Calculations on ThTi2N4 (space group Fd-3m) with r2SCAN meta-GGA yield a formation energy of -1.55 eV atom⁻¹.